Calculated properties

interstitially incorporated O2 molecule in amorphous gallium-zinc oxide (Ga:Zn molar ratio of 1:5), at a site beside a void where it rests at charge 0 as a triplet O2 molecule, with O bonded to Zn at 2.40 Å, and O bonded to no metal, Fermi level at the conduction band minimum, against O2 gas
functional: HISS
remark: a learned potential made the glass; not checked against measurements, and a related check on crystals missed; without dispersion; one site in one model
E^f (q = 0): 0.86 eV
E^f (q = -1): -0.74 eV
E^f (q = -2): -1.92 eV

Ta(CO) on Al-terminated Al3Ta(110)
functional: rev-vdW-DF2
remark: this method missed its lab check
formation energy referenced to solid Ta and gas-phase CH4, H2O and H2: 2.73 eV

CH3C on the mixed nitrogen/titanium-terminated TiN (100) surface
functional: optB88-vdW//rev-vdW-DF2
remark: the same calculation in rev-vdW-DF2 missed its lab check
E_form using CH4 gas and H2 gas as references: 2.93 eV

Hf(CH3)Cp adsorbed on Hf/N-terminated HfN(100)
functional: r2SCAN+rVV10//rev-vdW-DF2
remark: the same calculation in rev-vdW-DF2 missed its lab check; the program warned about an electronic state
formation energy E_f with respect to solid hafnium and gaseous CH4 and H2: 4.70 eV

CH(ads) on IrSi(011) (b < a < c setting) with outermost Si layer
functional: optB88-vdW//rev-vdW-DF2
remark: the same calculation in rev-vdW-DF2 missed its lab check
E_form using CH4 gas and H2 gas as references: 1.89 eV

Cl interstitial in amorphous In-Ga-Zn-O (In:Ga:Zn = 2:3:1), at a site where it rests at charge -1 as a chloride ion, with Cl bonded to In at 2.54 Å, Ga at 2.56 Å, Fermi level at the conduction band minimum, against ½Cl2
functional: HSE06
remark: a learned potential made the glass; not checked against measurements; one site in one model
E^f (q = -1): -0.89 eV

SiClI adsorbed on the silicon-terminated (021) face of the C49 polymorph of TiSi2 (a axis shortest, b axis longest)
functional: rev-vdW-DF2
remark: this method missed its lab check
formation energy relative to HCl(g), SiH4(g), HI(g) and H2(g): -2.38 eV

SiH2CH3 on Si-terminated CoSi2(111)
functional: optB88-vdW//rev-vdW-DF2
remark: the same calculation in rev-vdW-DF2 missed its lab check
E_form (ref. CH4(g), SiH4(g), H2(g)): -0.58 eV

interstitial H in amorphous In-Zn oxide (In:Zn = 1:2), mean over 9 sites with 1 In + 2 Zn around the hydroxyl's O, Fermi level at the conduction band minimum, against ½H2
functional: HSE06
remark: a learned potential made the glass; not checked against measurements
E^f (q = +1): -0.99 eV

SiOH on Si-terminated Mo5Si3(110)
functional: RPBE//rev-vdW-DF2
remark: the same calculation in rev-vdW-DF2 missed its lab check
E_form (ref. H2O(g), SiH4(g), H2(g)): -0.87 eV

hfac adsorbed on Ir(211), hfac: hexafluoroacetylacetonate
functional: r2SCAN+rVV10//rev-vdW-DF2
remark: the same calculation in rev-vdW-DF2 missed its lab check
formation energy relative to H2O(g), CH4(g), HF(g) and H2(g): 8.01 eV

adsorbed O atom on Co(0001)
functional: rev-vdW-DF2
remark: this method missed its lab check
E_form using H2O gas and H2 gas as references: -0.33 eV

peroxide center from intrinsic hole trapping (q = +2) in amorphous indium-gallium-zinc oxide with a metal atom ratio of 5:1:6, on atoms within a few Å of an O site at the top of the valence band, originally bonded to Zn at 1.96 Å, Zn at 1.98 Å, Zn at 2.00 Å, In at 2.15 Å, Fermi level at the conduction band minimum, against the perfect film
functional: HISS
remark: a learned potential made the glass; not checked against measurements, and a related check on crystals missed; one site in one model
E^f (q = +2): 3.70 eV

MoO(NH2)/β-Mo2N(001) (mixed Mo/N termination)
functional: RPBE//rev-vdW-DF2
remark: the same calculation in rev-vdW-DF2 missed its lab check
formation energy referenced to solid Mo and gas-phase NH3, H2O and H2: -0.96 eV

cyclic C(C(C)(CH3))CHCHC(CH3)CHCH adsorbed on Ru(0001)
functional: optB88-vdW//rev-vdW-DF2
remark: the same calculation in rev-vdW-DF2 missed its lab check
E_form using CH4 gas and H2 gas as references: 6.98 eV

O interstitial defect in a low-density amorphous InGaZnO4 network (5.24 g cm⁻³), at a site where it rests at charge 0 as a peroxide ion, with O bonded to Ga at 1.86 Å, In at 2.18 Å, and O bonded to Zn at 2.02 Å, In at 2.18 Å, Fermi level at the conduction band minimum, against ½O2
functional: DD-PBE0
remark: a learned potential made the glass; not checked against measurements, and a related check on crystals missed; one site in one model
E^f (q = 0): 0.82 eV
E^f (q = -2): -1.97 eV